- crystalline Mo–amorphous ZrO2 interface, with 7 O/nm² at the interface: DFT-r2SCAN (remark: a learned potential made the glass; this method failed its lab check) gate electrode EWF 4.355 eV
- crystalline NbPt–amorphous ZrO2 interface: DFT-r2SCAN (remark: a learned potential made the glass; this method failed its lab check) gate electrode EWF 4.037 eV
- Bi3Fe on amorphous Al2O3: DFT-r2SCAN (remark: a learned potential made the glass; this method failed a lab check: effective work function on HfO₂) gate electrode EWF 4.342 eV
- crystalline W3MoN4–amorphous HfO2 interface, with 4.5 O/nm² at the interface: DFT-r2SCAN (remark: a learned potential made the glass; this method failed its lab check) gate electrode EWF 4.855 eV